Calculated properties

[RPBE on rescaled r2SCAN geometries] molybdenum [Im-3m], interstitial N paired with Ru substituting for Mo, 108-atom host supercell (remark: not checked against measurements; the interaction reaches far, so further shells and periodic images may matter): binding energy of the lowest-energy configuration found (positive = attractive) = 0.194 eV
[RPBE on rescaled r2SCAN geometries] elemental ruthenium [P63/mmc], F–F complex, with each F sitting off-centre in its own Ru vacancy,, 96-site supercell, 3.73 Å apart on lattice sites 3.79 Å apart, no shared host neighbours, each F beside 3 Ru (remark: the same calculation in r2SCAN missed its lab check on indium's pairs in Cu and Ag; may include binding to the vacancy beside F): binding energy (positive for attraction) = 0.002 eV